Calculated properties

Zr3Al (0001) surface [P6_3/mmc, #194], film 10.0 angstroms in thickness | optB86b-vdW (remark: doubtful: it includes the strain energy of another functional's geometry) | specific surface energy 1.92 J m-2